Computed values

| crystal | space group | functional | colour CIELAB (L*) | colour CIELAB (a*) | colour CIELAB (b*) | colour CIELAB (C*) |
|---|---|---|---|---|---|---|
| ZrAgGaAl | Pmmm | r2SCAN meta-GGA | 75 | -2 | -3 | 3 |
| PdPt₂P | Cmcm | r2SCAN meta-GGA | 78 | 0.00 | 7 | 7 |
| Mg₂Ir₅ZnB₂ | P4/mbm | r2SCAN meta-GGA | 71 | 7 | -3 | 7 |
| Pd₄Ga₃Si | R3 | r2SCAN meta-GGA | 81 | -3 | 6 | 7 |
| PrNi₂Bi₂ | P4/nmm | r2SCAN meta-GGA | 77 | 0.00 | 10 | 10 |
| SrPtBi₃ | Pmn2₁ | r²SCAN+rVV10 | 76 | 1 | -1 | 2 |
| ScNiPdIn | F4̄3m | r2SCAN meta-GGA | 74 | 0.00 | 7 | 7 |
| V₂MnB₂ | Immm | r2SCAN meta-GGA | 77 | 4 | 1 | 4 |
| Mg₂Ag₉In | P4/mmm | r2SCAN meta-GGA | 89 | 5 | 12 | 13 |
| BaIn₂Bi₂ | P6₃/mmc | r²SCAN+rVV10 | 76 | -1 | -3 | 4 |
| ScZr3P4 | P2/c | r2SCAN meta-GGA | 66 | 0.00 | -4 | 4 |
| Y₄RuIr₂ | R3̄m | r2SCAN meta-GGA | 73 | 1 | 5 | 5 |
| Mg₈Pt₂Au | C2/m | r2SCAN meta-GGA | 89 | -1 | 2 | 3 |
| La₃Y₂Ag₃ | Immm | r2SCAN meta-GGA | 79 | -3 | 3 | 4 |
| CsMo3Se3 | P63/m | r²SCAN+rVV10 | 67 | -1 | -5 | 5 |
| Ni₉AlAs₂ | P4/mmm | r2SCAN meta-GGA | 86 | -1 | 10 | 10 |
| YCu₂Zn₂ | I4/mmm | r2SCAN meta-GGA | 89 | -4 | 24 | 24 |
| Ti₅VC₃ | C2/m | r2SCAN meta-GGA | 74 | -1 | 0.00 | 1 |
| TaV5Pt2 | P-4m2 | r2SCAN meta-GGA | 85 | -1 | 4 | 4 |
| LaIn₆Bi | Cmmm | r2SCAN meta-GGA | 89 | 1 | 2 | 2 |
| CrCoIr₆ | P6̄m2 | r2SCAN meta-GGA | 85 | 0.00 | 0.00 | 0.00 |
| V₄Mo₃Cr₂ | C2/m | r2SCAN meta-GGA | 82 | -1 | 2 | 3 |
| LaAg₂Zn₃ | P6/mmm | r2SCAN meta-GGA | 84 | -5 | 7 | 8 |
| Ag₅AuTe₆ | C2/m | r²SCAN+rVV10 | 79 | 17 | 45 | 48 |